a-InGaZnO4 model prepared by cooling at 270 K/ps, O atom (bonded to 2 In and 2 Zn; 3.71 Å from the defect) at an O vacancy with one H 3.0 Å away (charge -1; as H on metal; the missing O was bonded to 1 In, 1 Ga and 1 Zn; the metals nearest to the vacant site are Zn at 1.6 Å, In at 2.0 Å, Ga at 2.5 Å, Zn at 3.1 Å and Zn at 3.5 Å)
functional: HSE06 on r2SCAN geometries
remark: such values missed their lab check; a learned potential made the glass; it may ionize in a larger cell; metals trap two of the electrons, and in HSE06 such forms are almost never as stable as charge +1; includes a lasting rearrangement of the glass
NQCC C_Q for ¹⁷O: -2.89 MHz

non-crystalline In-Ga oxide of metal composition In:Ga = 1:1, O atom (bonded to 4 In at 2.07 to 2.38 Å), defect-free, quenched sample 5
functional: r2SCAN
remark: such values missed their lab check; a learned potential made the glass
NQCC C_Q for ¹⁷O: -2.14 MHz
ηQ: 0.38

non-crystalline In-Ga oxide of metal composition In:Ga = 1:5, O atom (bonded to 3 Ga; 3.22 Å from the defect) at an O vacancy holding one H (charge +1; as H on metal; the missing O was bonded to 3 Ga; nearest metals Ga at 1.9 Å, Ga at 2.1 Å, Ga at 2.4 Å, Ga at 3.4 Å and Ga at 3.6 Å)
functional: LAK on r2SCAN geometries
remark: such values missed their lab check; a learned potential made the glass; includes a lasting rearrangement of the glass
NQCC C_Q for ¹⁷O: 3.54 MHz

amorphous In-Ga-Zn-O (In:Ga:Zn = 5:1:6), O atom (bonded to 3 In and 1 Zn; 3.27 Å from the defect) at an O vacancy with one H 2.6 Å away (charge -1; as H on metal; the missing O was bonded to 2 In and 2 Zn; the metals nearest to the vacant site are In at 1.6 Å, In at 1.9 Å, Zn at 2.6 Å, Zn at 2.7 Å and Zn at 2.9 Å)
functional: HSE06 on r2SCAN geometries
remark: such values missed their lab check; a learned potential made the glass; it may ionize in a larger cell; metals trap two of the electrons, and in HSE06 such forms are almost never as stable as charge +1
NQCC C_Q for ¹⁷O: 3.17 MHz

non-crystalline In-Ga oxide of metal composition In:Ga = 3:1, O atom (bonded to 2 In and 1 Ga; 2.64 Å from the defect) at an O vacancy holding two H (charge +2; as one H on metal and a hydroxyl; the missing O was bonded to 3 In and 1 Ga; nearest metals Ga at 2.0 Å, In at 2.1 Å, In at 2.2 Å, In at 2.4 Å and In at 3.6 Å)
functional: LAK on r2SCAN geometries
remark: such values missed their lab check; a learned potential made the glass
NQCC C_Q for ¹⁷O: 4.88 MHz

amorphous In-Ga-Zn-O (In:Ga:Zn = 2:1:3), O atom (bonded to 2 In, 1 Ga and 1 Zn at 1.89 to 2.30 Å), defect-free, quenched sample 7
functional: r2SCAN
remark: such values missed their lab check; a learned potential made the glass; the sign means little, as η is near 1
NQCC C_Q for ¹⁷O: 1.20 MHz
ηQ: 0.96

amorphous In-Ga-Zn oxide (In:Ga:Zn = 3:1:1), O atom (bonded to 3 In at 2.01 to 2.15 Å), defect-free, quenched sample 5
functional: HSE06 on r2SCAN geometries
remark: such values missed their lab check; a learned potential made the glass
NQCC C_Q for ¹⁷O: 4.98 MHz

amorphous In-Ga-Zn-O (In:Ga:Zn = 5:1:3), O atom (bonded to 3 In and 1 Ga; 3.42 Å from the defect) at an O vacancy holding one H (charge -1; as H on metal; the missing O was bonded to 2 In and 2 Zn; nearest metals In at 1.6 Å, In at 2.0 Å, Zn at 2.1 Å, Zn at 3.2 Å and Zn at 3.5 Å)
functional: r2SCAN
remark: such values missed their lab check; a learned potential made the glass; metals trap two of the electrons, and in HSE06 such forms are almost never as stable as charge +1
NQCC C_Q for ¹⁷O: -2.76 MHz
ηQ: 0.28